DFT results

| Formula | Symmetry | Case | Theory | Work function [eV] |
|---|---|---|---|---|
| Zr2TaSnSe8 | - | neutral selenium vacancy (V_{Se}) (site 4 of 8) in a sheet, 36-site supercell | r2SCAN+SOC | 5.21 |
| SrZn2Sn2 (100) | #11 | slab thickness = 9.4 Å | r2SCAN+rVV10 | 3.83 |